DFT results

A surface Rh atom (bonded to 9 Rh, and to C of the adsorbate; 0.2 Å above the adsorbate-free surface's top heavy atom; one of 2 alike) beside the adsorbed product of the step ZnEt* → Zn* + Et* (earlier: ZnEt2 dissociates at its bond to Et) on bare Rh(111) (coverage 1.01 per nm²) was studied in r²SCAN+rVV10 (remark: the product may have lower forms), where its shortest Rh–Rh bond equals 2.67 Å, its max. Rh-Rh bond distance equals 2.76 Å and its surface–adsorbate Rh–C bond length equals 2.08 Å.